Simulation summary

| Compound | Symmetry | System | Functional | Calculated band gap [eV] | measured |
|---|---|---|---|---|---|
| CdGePSb | I2_12_12_1 | - | r²SCAN+rVV10 | 0.24 | - |
| ordered Ge0.25Si0.75 | P-4m2 | - | PBEsol | 0.38 | - |
| TaIrPtNi | Pmmm | - | r²SCAN | 0.00 | - |
| PdIn2 | P4/mmm | - | LAK | 0.00 | - |
| Cd3Zn3S2Se4 | P3m1 | - | B3LYP | 1.91 | - |
| ordered Cu2ZrSe1.5S1.5 | Cm | -1.5% equibiaxial strain in (001) | HSE06 | 1.13 | - |
| AsSeBr | P2_1/m | - | MN12-L | 1.25 | - |
| LaGaSi2 | P-3m1 | - | SCAN | 0.00 | - |
| V3PdCu | I4mm | - | HSE06 | 0.00 | - |
| Li7TaO6 | R3 | -1.2% axial strain in the [0001] direction | OFR2 | 4.53 | - |
| Zr3Nb3N4 | R32 | fixed Zr3Mo3N4 cell | r²SCAN+SOC | 0.00 | - |
| As2O3 | P31c | - | LDA | 2.83 | As2O3 (monoclinic, P21/c): band gap 4.0 eV |